## wurtzite AlN (space group P6_3mc), point defect Pt(Al)
HSE06 results
distance from the Pt atom to its nearest neighbour, N (charge -1): 2.09 Å
displacement of the Pt atom from the lattice site (charge -1): 0.19 Å
distance from the Pt atom to its nearest neighbour, N (charge -2): 2.05 Å
displacement of the Pt atom from the lattice site (charge -2): 0.44 Å
distance from the Pt atom to its nearest neighbour, N (charge -3): 2.09 Å
displacement of the Pt atom from the lattice site (charge -3): 0.56 Å

## α-Si3N4, point defect Pt(Si), Wyckoff 6c, CN = 4 (N), d_avg = 1.74 Å
DD-RSH-CAM results
distance from the Pt atom to its nearest neighbour, N (charge +2): 1.82 Å
displacement of the Pt atom from the lattice site (charge +2): 0.33 Å
distance from the Pt atom to its nearest neighbour, N (charge +1): 1.84 Å
displacement of the Pt atom from the lattice site (charge +1): 0.34 Å
distance from the Pt atom to its nearest neighbour, N (charge 0): 1.85 Å
displacement of the Pt atom from the lattice site (charge 0): 0.38 Å